Computed values

MnH2C6O4S in C2/c
functional: HSE06
optical permittivity ε_opt: 3.00
refractive index: 1.73
birefringence: 0.344
below-gap reflectance: 0.072
electronic part of the polarisability (αel): 16.2 Å³ per formula unit